{"compound": "KRhSe2", "space_group": "R3m", "system": "+3% biaxial strain in the (0001) plane, other dimensions held", "method": "HSE06 hybrid DFT", "calculated smallest direct gap [eV]": 1.774, "energy relative to the unstrained cell [meV/atom]": 19.76, "mean in-plane stress, positive in tension [GPa]": 4.343}
{"compound": "KTlPb2Cl6", "space_group": "R3", "system": "+3% biaxial strain in the (10-10) plane, other dimensions held", "method": "HSE06 hybrid DFT", "calculated smallest direct gap [eV]": 3.961}
{"compound": "Bi2S2Te", "space_group": "C2/m", "method": "PBE0", "calculated smallest direct gap [eV]": 2.311}
{"compound": "SrMgAsBr", "space_group": "P4/nmm", "method": "HSE06 hybrid DFT", "calculated smallest direct gap [eV]": 2.406}
{"compound": "Ga6P2As3Sb", "space_group": "P3m1", "method": "HSE06 hybrid DFT", "calculated smallest direct gap [eV]": 0.359}
{"compound": "MgLaNO", "space_group": "P4/mmm", "method": "HSE12s", "calculated smallest direct gap [eV]": 1.743}
{"compound": "MgTe (magnesium telluride)", "space_group": "F-43m", "method": "TM", "calculated smallest direct gap [eV]": 2.792, "experiment": "band gap = 3.4 eV (zincblende, direct, low temperature)"}
{"compound": "pseudobrookite magnesium dititanate", "method": "DFT-LDA", "calculated smallest direct gap [eV]": 2.792, "experiment": "band gap = 3.6 eV (298 K)"}
{"compound": "GeHfO4", "space_group": "C2221", "method": "HSE06 hybrid DFT", "calculated smallest direct gap [eV]": 6.172}
{"compound": "Na2Ga2OSe3", "space_group": "C2", "system": "+1% uniaxial strain along [010]", "method": "PBEsol+D3(BJ)", "calculated smallest direct gap [eV]": 1.886}
{"compound": "MgAgCl3", "space_group": "R-3", "system": "+1.5% biaxial strain in the (0001) plane", "method": "r2SCAN0", "calculated smallest direct gap [eV]": 5.757}
{"compound": "InGaAl2N4", "space_group": "R3m", "method": "optB86b-vdW", "calculated smallest direct gap [eV]": 1.084}